Calculated properties

* Hf3Ge2 (space group #127), N_i^{0} center, 30-atom cell, Hf-rich: PBEsol E_form -2.6 eV
* ScCuS2 (space group #156), V_Cu^{0} center, 36-atom cell, from the pure elements: PBEsol (remark: doubtful: it includes the strain energy of another functional's geometry) E_form 0.6 eV